Simulation summary

compound; system; method; remark; short lattice constant of the pseudocubic cell [Å]; intermediate pseudocubic lattice parameter [Å]; largest of the three pseudocubic cell lengths [Å]
antipolar o-ZrO2 (Pbca) with 6.25% Y cation substitution compensated by 1.56% vacancies on the O sublattice; Zr30Y2O63 SQS supercell, one configuration, matched to the polar phase's (111) plane at -3% biaxial strain, own lowest-energy orientation; r2SCAN; not checked against measurements; 5.011; 5.075; 5.224
tetragonal (P42/nmc) Hf0.5Zr0.5O2 with La on 6.25% of the cation sites, Ga on 6.25% of the cation sites and compensating vacancies on 3.12% of the O sites; stress-free, one quasi-random Hf14Zr14La2Ga2O62 cell; HSE06; "not checked against measurements; the tetragonal cell is distorted, and is tetragonal only on average"; 5.098; 5.134; 5.176
P42/nmc HfO2 with 6.25 cation% Si layered plane by plane into adjacent cation planes normal to the polar phase's c-axis; Hf30Si2O64 supercell, cell shape and volume relaxed to zero stress; PBEsol; "not checked against measurements; the tetragonal cell is distorted, and is tetragonal only on average"; 5.020; 5.046; 5.187
P42/nmc tetragonal Hf0.5Zr0.5O2, Al on 6.25% of cation sites, compensating O vacancies on 1.56% of O sites; Hf15Zr15Al2O63 SQS supercell, one configuration, matched to the polar phase's (111) plane at +2% biaxial strain, own lowest-energy orientation; r2SCAN; "not checked against measurements; the tetragonal cell is distorted, and is tetragonal only on average"; 5.084; 5.093; 5.236
monoclinic (P21/c) HfO2 with Al on 6.25% of the cation sites and Nb on 6.25% of the cation sites; clamped to the polar phase's (001) plane at -2% biaxial strain, in its own lowest orientation, one quasi-random Hf28Al2Nb2O64 cell; r2SCAN; not checked against measurements; 4.891; 5.152; 5.332
antipolar orthorhombic (Pbca) Hf0.5Zr0.5O2 with Gd on 3.12% of the cation sites, Ga on 3.12% of the cation sites and compensating vacancies on 1.56% of the O sites; stress-free, one quasi-random Hf15Zr15GdGaO63 cell; r2SCAN+rVV10; not checked against measurements; 5.021; 5.080; 5.237
P42/nmc tetragonal ZrO2, Ba on 6.25% of cation sites, compensating O vacancies on 3.12% of O sites; Zr30Ba2O62 SQS supercell, one configuration, matched to the polar phase's (111) plane at -2% biaxial strain, own lowest-energy orientation; PBEsol; "not checked against measurements; the tetragonal cell is distorted, and is tetragonal only on average"; 5.095; 5.137; 5.191
polar orthorhombic (Pca21) Hf0.5Zr0.5O2 with Ga on 6.25% of the cation sites and compensating vacancies on 1.56% of the O sites; Hf15Zr15Ga2O63 SQS supercell, one configuration, matched to the polar phase's (001) plane at -3% biaxial strain, own lowest-energy orientation; LDA; not checked against measurements; 4.836; 5.030; 5.248
tetragonal (P42/nmc) ZrO2 supercell with 12.5 Y atoms per 100 cation sites and 3.12 compensating vacancies per 100 O sites, with the dopants filling consecutive cation planes stacked along [001] of the polar phase; Zr28Y4O62 supercell, cell shape and volume relaxed to zero stress; r2SCAN+rVV10; -; 5.128; 5.142; 5.153
orthorhombic antipolar Hf0.5Zr0.5O2 (space group No. 61, Pbca) containing aluminum on 3.12% and tantalum on 3.12% of its cation sites; zero stress, one Hf15Zr15AlTaO64 special quasirandom structure (SQS); LDA; not checked against measurements; 4.955; 5.003; 5.175
Sr-doped m-Hf0.5Zr0.5O2 (P21/c), 3.12 cat% Sr, with 1.56% compensating O vacancies; Zr16Hf15SrO63 SQS supercell, one configuration, matched to the polar phase's (001) plane at +2% biaxial strain, own lowest-energy orientation; r2SCAN+rVV10; not checked against measurements; 5.147; 5.150; 5.367
antipolar orthorhombic (Pbca) ZrO2 with La on 6.25% of the cation sites and compensating vacancies on 1.56% of the O sites, with the dopants filling adjacent cation planes in turn, normal to the polar phase's c axis; Zr30La2O63 supercell, cell shape and volume relaxed to zero stress; r2SCAN+rVV10; not checked against measurements; 5.067; 5.119; 5.281